DFT results

Crystal & Space group & System & Theory & Result \\
\hline
tetragonal CuRh₂Se₄ & I4₁/amd & neutral antisite rhodium on the copper sublattice, 28 atoms/cell & DFT (r2SCAN) & average outward movement of the atoms coordinating the defect site -0.006 angstrom; maximum atomic displacement in the host lattice 0.021 angstrom \\
tetragonal Li₄RhH₄(001) surface & I4/m & 6.0-Å-thick slab & revPBE & density of states within about 0.2 eV of the Fermi energy 0.156 states/eV per atom \\